Within mBJ, ScBN2 (C2/m, #12) (remark: doubtful) is found to have a mean electron effective mass of 0.91 m_e. Within PBEsol, TiVMoN3 (P3m1, #156) (under 1.5 GPa) is found to have a density of states within about 0.2 eV of the Fermi level of 0.521 states/eV per atom. h-BN-type magnesium oxide (+2.25% strain along [0001], no Poisson relaxation) was studied in PBE, where its lowest optical phonon at the zone centre (negative if imaginary) equals 275.1 cm⁻¹ and its mean electronic relative permittivity equals 3.004. Experiment gives unstrained MgO (Fm-3m) an electronic permittivity of 2.95 (square of refractive index). InGaO3 (C2/m, #12) was studied in r2SCAN, where its mean distance from the O site to its first shell of neighbours equals 2.069 Å. Within SevenNet-l3i5 (machine-learned potential), PbZnSe2 (R-3m, #166) (biaxially strained by -1.2% in the (0001) plane) is found to have a lowest optical phonon at the zone centre (negative if imaginary) of -65.35 cm⁻¹. Within PBEsol, ZrGeSi2O8 (P1, #1) (remark: doubtful) is found to have a hole mass (harmonic mean over directions) of 7.847 m_e. Within r2SCAN, a 2D form of SnSb2Te4 (in-plane strain: +1.6%, biaxial) is found to have an electron affinity of 4.49 eV. ordered RbCl0.6Br0.4 (Immm, #71) was studied in optB88-vdW, where its mean electron effective mass equals 0.40 m_e.